| crystal | case | functional | remark | soft TO mode frequency for E ∥ a [1/cm] | wavenumber of the soft transverse optical phonon polarised along b [1/cm] | frequency of the soft mode polarized along c [1/cm] | soft-mode dielectric strength normalised to the sum over all polar phonons (E ∥ a) | fractional soft-mode contribution to ε_ion along b | relative weight of the soft mode in the phonon part of the permittivity (E ∥ c) |
|---|---|---|---|---|---|---|---|---|---|
| (110)-oriented rock-salt MgO/BeO superlattice | 7 and 1 cation planes in turn, stress-free, space group Pm, pseudocubic axes a ≤ b | PBEsol | the same calculation in r2SCAN+rVV10 missed its lab check | 401 | 401 | 363 | 0.16 | 0.16 | 0.13 |
| Ti-site-substituted SrTiO3 in the perovskite structure (7 Sn per 8 f.u.) | one stress-free SQS supercell, P-1 symmetry, apc ≤ bpc ≤ cpc | PBEsol | the same calculation in r2SCAN+rVV10 missed its lab check; omits the quantum motion that keeps real SrTiO3 non-polar | 143 | 147 | 238 | 0.15 | 0.09 | 0.12 |